Calculated properties

reaction CH3C(O)CHC(CH2)O* + O* → CH2C(O)CHC(CH2)O* + OH* on the Ru(0001) surface | rev-vdW-DF2 (remark: not checked against measurements) | reaction energy (each species adsorbed separately) 0.13 eV